DFT results

r²SCAN on HSE06 geometries run on ferroelectric orthorhombic HfO2, complex formed by Si substituting for Hf and H in an interstitial position, charge 0, spin 1/2, about C1 symmetry, nucleus: O with 1 H at 1.00 Å and 3 Hf at 2.16 to 2.26 Å, 2.8 Å from the atom with the most spin (remark: this charge is never the stable one; the electron may be partly the host's own) finished: ¹⁷O nuclear quadrupole coupling e²Qq/h = -5.42 MHz, net unpaired spin inside the atomic Voronoi polyhedron = 0.087 electrons
r²SCAN on HSE06 geometries run on sapphire (Al2O3), complex formed by La substituting for Al and Zr substituting for Al, charge 0, spin 1/2, about C3 symmetry, nucleus: O with 3 Al at 1.81 to 1.94 Å and 1 La at 2.15 Å, 4.06 Å from the atom with the most spin, mean of 3 alike finished: ¹⁷O nuclear quadrupole coupling e²Qq/h = 3.80 MHz, net unpaired spin inside the atomic Voronoi polyhedron = 0.004 electrons